{"compound": "YNiAu", "space_group": "P2_1/c", "system": "Ag-for-Au substitution, 1 in 8", "method": "PBEsol", "DOS near EF (about ±0.4 eV) [states/eV per atom]": 0.654}
{"compound": "KTlCdSnTe4", "space_group": "I222", "system": "(001) facet, 12.7 Å film", "method": "r2SCAN+SOC", "remark": "doubtful: it includes the strain energy of another functional's geometry", "surface energy γ [J m⁻²]": 0.18}
{"compound": "SrAu2AgZn2", "space_group": "P-3m1", "method": "BLYP", "remark": "doubtful", "DOS near EF (about ±0.4 eV) [states/eV per atom]": 0.396}
{"compound": "Fe5AlSi4", "space_group": "P4/mmm", "system": "(101) facet, 8.1 Å film", "method": "r²SCAN", "remark": "doubtful: this method may have relaxed the cell to another structure than the given one", "DOS near EF (about ±0.2 eV) [states/eV per atom]": 0.476, "spin polarization around the Fermi energy [%]": -32.26, "largest single-site spin moment (m_max) [μB]": 2.826}
{"compound": "Mn4Al3Zn", "space_group": "Im-3m", "method": "LDA", "DOS near EF (about ±0.4 eV) [states/eV per atom]": 0.885, "spin polarization around the Fermi energy [%]": -66.07, "largest single-site spin moment (m_max) [μB]": 1.921, "magnetocrystalline anisotropy energy (MAE, easy axis positive) [meV/atom]": 0.000, "uniaxial magnetocrystalline anisotropy constant Ku (positive for easy axis) [MJ/m³]": 0.000, "orbital magnetic moment of the most magnetic element [μB]": 0.052}
{"compound": "Co4Ni3", "space_group": "Immm", "system": "(100) facet, 4.9 Å film", "method": "vdW-DF-cx", "workfunction [eV]": 4.13}
{"compound": "La2NiZnO6", "space_group": "R-3", "system": "(11-20) facet, 11.0 Å film", "method": "HSE06", "ionization potential [eV]": 7.14}
{"compound": "V4CuTe8", "space_group": "F-43m", "system": "(001) facet, 5.4 Å film", "method": "HSE06", "remark": "doubtful: it includes the strain energy of another functional's geometry", "surface energy γ [J m⁻²]": 0.33}